Calculated properties

r2SCAN shifted to the HSE06 gap+SOC gives W3MoTe4Se4 [P3m1, #156] a refractive index at 589 nm (E ⊥ c) of 4.56 and a refractive index at 589 nm for light polarized along c of 3.64.